Simulation summary

r²SCAN+rVV10 run on amorphous phase of GeSe2, one He atom, transition state at a single cell's bottleneck: centre to nearest atom of the empty glass 2.31 Å, shortest guest–glass separation He···Se 2.67 Å (remark: a learned potential made the glass) finished: harmonic wavenumber of the guest with the glass held still (highest mode) = 420 cm-1, harmonic wavenumber of the guest with the glass held still (2nd highest mode) = 220 cm-1